Calculations on a 2D sheet of Ga6Se3Te2S with DFT-PBEsol (remark: doubtful: the cell and its end members may not have kept one structure) yield an E_mix (reference: Ga2SeS and Ga2SeTe sheets of the same type) of -9.251 meV per atom.